Computed values

r²SCAN-D4/SMD//B3LYP-D4 predicts that the aqueous reaction of H₃PO₄ with TaO(OH)₂-NHTaO(OH)₂ (a model cluster for the oxidised surface of tantalum nitride) that breaks the Ta–N bond (3 further explicit waters, etchant at 1 mol/L, a path on which the metal first binds the new group) (remark: this method missed its lab check; no saddle was found, so a constrained structure stands in for it; includes the metal's uptake of water; the metal may hold too few waters; forms with a further bridge, which can be much lower, were left out) has a Gibbs energy of the third transition state relative to the separated reactants (Ta-N breaks, 25 °C) of -111.0 kJ/mol.
PBE0-D3(BJ)/SMD//B3LYP-D4 gives HCl-mediated Zn–Se bond scission in the ZnSe model cluster Zn(OH)(H₂O)₂-SeH in water (3 further explicit waters, etchant at 1 mol/L, its parts already together, a path on which the metal first binds the new group) (remark: this method missed its lab check; includes the metal's uptake of water; the metal may hold too few waters) a Gibbs energy of the reactant complex relative to the separated reactants (25 °C) of -66.1 kJ/mol, a Gibbs energy of the first transition state relative to the separated reactants (Zn-Cl forms, 25 °C) of -43.1 kJ/mol, a Gibbs energy of the intermediate relative to the separated reactants (with the bond whole and a new group other than water on the metal, 25 °C) of -81.2 kJ/mol, a Gibbs energy of the second transition state relative to the separated reactants (Zn-Se breaks, 25 °C) of -24.0 kJ/mol and a Gibbs energy of the product complex relative to the separated reactants (25 °C) of -27.7 kJ/mol.